Q: What does HSE06 give for tetragonal CaRu2Al3 (space group P4/mmm)?
A: The formation enthalpy is -0.62 eV per atom.

Task: estimate the HSE06 result for tetragonal Li2MgGeTe4 (space group I-4) (biaxially strained by -1% in the (001) plane).
Answer: calculated direct band gap 2.145 eV

Task: estimate the PBEsol result for HgHfF6 (space group R-3).
Answer: Hill shear modulus 7.16 GPa, E_VRH 14.77 GPa, C11 13.93 GPa, C12 -5.75 GPa and C13 5.50 GPa

Q: What does r²SCAN give for tetragonal Cs2BiOF5 (space group I4mm) (with the lattice vectors of Cs2SbOF5)?
A: The lowest ω_opt(Γ) (< 0 if imaginary) is 43.90 cm⁻¹, the one-third of the trace of the high-frequency dielectric tensor is 2.269, the mean long-wavelength refractive index is 1.506 and the optical anisotropy Δn (ne − no) is 0.036.

Task: estimate the PET-MAD-S 1.6 (machine-learned potential) result for hexagonal CaAuAs (space group P-6m2).
Answer: formation enthalpy -0.95 eV per atom

Q: What does PBEsol give for tetragonal BeCdGeTe4 (space group I-4) (remark: without LO-TO splitting)?
A: The highest Γ-point phonon frequency is 452 cm⁻¹.

Q: What does WC give for tetragonal SrTaPt (space group P4/nmm)?
A: The average volume per atom is 25.1 Å3/atom.

Task: estimate the HSE06 result for RaAlInTe4 (space group I222) (+1.2% uniaxial strain along [100]) (remark: without LO-TO splitting).
Answer: highest Γ-point phonon frequency 313 cm⁻¹

Task: estimate the GW (G₀W₀@PBE) result for tetragonal Ga2S2Te (space group I4_1md).
Answer: calculated band gap Eg 3.36 eV

Task: estimate the r²SCAN result for rhombohedral MgAgI3 (space group R-3).
Answer: hole effective mass (harmonic mean over directions) 0.765 m0

Q: What does HSEsol give for trigonal TaTi2W3C3 (space group P3m1)?
A: The calculated band gap Eg is 0.00 eV.

Task: estimate the PBEsol result for orthorhombic MoAu (space group Cmme).
Answer: formation enthalpy 0.14 eV per atom

Task: estimate the HSE06 result for orthorhombic Mg3RhGa2 (space group Immm) (uniaxial strain ∥ [100]: -2%) (remark: doubtful: it relaxed to a cell whose proportions differ from the given one's by over 8%).
Answer: calculated band gap Eg 0.00 eV

Q: What does r²SCAN give for monoclinic Si2GeC (space group Cm)?
A: The density of states within about 0.2 eV of the Fermi energy is 0.272 states/eV per atom, the avg. Fermi velocity vF is 9.076 10⁵ m/s and the orientationally averaged unscreened plasma frequency is 7.104 eV.

Task: estimate the r²SCAN result for tetragonal BaCaTe2 (space group P4/mmm).
Answer: crystallographic density Dx 4.618 g/cm^3, average nearest-neighbor distance ⟨dNN⟩ 3.386 Å, lattice parameter a 4.793 Å, unit-cell edge length c 6.772 Å and average Ba-site bond length (6 nearest neighbors) 3.388 Å

Task: estimate the r²SCAN result for monoclinic Mg2ScPd2 (space group C2/m) (uniaxial strain ∥ [001]: +1.6%).
Answer: average volume per atom 17.6 Å3/atom

Q: What does HSE12s+SOC give for ZrTiCo2Cu2In2 (space group P-4m2) (+1.6% biaxial strain in the (110) plane)?
A: The density of states within about 0.2 eV of the Fermi energy is 0.407 states/eV per atom, the elastic strain energy is 4.000 meV/atom and the average of the two in-plane principal stresses (tension taken as positive) is 2.562 GPa.

Q: What does AM05 give for HfSiC2 (space group Pmc21) (-1.2% biaxial strain in the (001) plane)?
A: The elastic strain energy is 4.049 meV/atom and the average of the two in-plane principal stresses (tension taken as positive) is -4.189 GPa.

Q: What does PET-MAD-S 1.6 (machine-learned potential) give for W2IrRu (space group Cmmm)?
A: The Hill shear modulus is 127.1 GPa, the E_VRH is 329.9 GPa, the ν (Hill average) is 0.298, the longitudinal acoustic velocity (polycrystalline average) is 4.890 km/s, the aggregate shear-wave velocity VS is 2.624 km/s and the Debye temperature derived from elastic moduli is 354.8 K.

Task: estimate the PBEsol result for tetragonal BaSrW2O8 (space group I-4).
Answer: incompressibility 66 GPa

Task: estimate the r²SCAN result for ZrAgGa2 (space group P4/mmm) (+3% biaxial strain in the (001) plane) (remark: doubtful).
Answer: elastic strain energy 15.66 meV/atom

Task: estimate the LDA result for trigonal SiGe (space group P3m1).
Answer: average volume per atom 20.9 Å3/atom

Task: estimate the r²SCAN result for NiAs-type ScTe.
Answer: Debye temperature derived from elastic moduli 281.9 K

Task: estimate the LDA result for rhombohedral Sn3Si4Ge7 (space group R3m).
Answer: average volume per atom 23.3 Å3/atom

Q: What does optB88-vdW give for tetragonal Ba2Sb (space group I4/mmm) (uniaxial strain ∥ [110]: -0.5%) (remark: doubtful)?
A: The density of states within about 0.2 eV of the Fermi energy is 0.614 states/eV per atom.

Task: estimate the SCAN+rVV10 result for In5NAs4 (space group Imm2).
Answer: average volume per atom 24.9 Å3/atom

Q: What does PBEsol give for MgCd2SSe2 (space group P3m1)?
A: The average volume per atom is 20.7 Å3/atom.

Q: What does r²SCAN give for chalcopyrite CuBSe2 (uniaxial strain ∥ [001]: -3%)?
A: The ⟨ε⊥⟩ is 1.081 %.

Task: estimate the r²SCAN result for orthorhombic ZrSc2Pt3Pd3In3 (space group Imm2) (biaxially strained by +1% in the (100) plane) (remark: without LO-TO splitting).
Answer: highest Γ-point phonon frequency 217 cm⁻¹

Q: What does r²SCAN give for monoclinic AgBO2 (space group Cc)?
A: The unit-cell parameter b is 12.30 Å, the unit-cell edge length c is 4.412 Å, the crystallographic density Dx is 4.374 g/cm^3, the average nearest-neighbor distance ⟨dNN⟩ is 1.544 Å and the β (conventional cell) is 99.69 deg.

Q: What does PBEsol give for trigonal TaTi2C2N (space group P3m1) (remark: without LO-TO splitting)?
A: The highest Γ-point phonon frequency is 660 cm⁻¹.

Q: What does r²SCAN give for hexagonal TiCuAl (space group P6_3/mmc)?
A: The lattice parameter a is 4.217 Å, the unit-cell edge length c is 5.665 Å, the crystallographic density Dx is 5.268 g/cm^3 and the average nearest-neighbor distance ⟨dNN⟩ is 2.562 Å.